Formula  Space group  System  Theory  Remark  Result
VMn<sub>2</sub>Ge  P4/mmm  +2.4% biaxial strain in the (100) plane  PBEsol  -  lattice constant c 3.016 Å; density 8.150 g/cm³; mean distance to the nearest neighbour 2.459 Å; shortest distance from Ge to its first shell of neighbours 2.459 Å; longest distance from Ge to its first shell of neighbours 2.529 Å; strain normal to the (100) plane -2.029 %
NpNi2Ge2  P4/mmm  +0.5% uniaxial strain along [001]  PBEsol  doubtful: the reference from which the result counts may be unsound  mean transverse strain -0.229 %